Calculated properties

When Mn at the coincidence interface of Mo(110) with TiN(001) (one solute atom per 0.84 nm², matched at 12:10 surface cells, rotated by 26.2°, TiN strained by -1.9% and -4.1%) is calculated with DFT (r2SCAN) (remark: not checked against measurements; an idealized interface, with no sites tried inside the TiN; the fracture surfaces are metastable), the ΔE_seg (free surface) for a solute moving from a bulk Mo substitutional site onto the Mo fracture surface, negative if bound is -1.07 eV.
We ran DFT (r2SCAN) on P at the Σ11 (113) symmetric tilt grain boundary about [1-10] in bcc Mo (one solute atom per 0.99 nm²) (remark: not checked against measurements) and found that its FS segregation energy with the solute in its most stable site on either fracture surface, substitutional site in bulk Mo as zero (negative = bound) is -3.06 eV.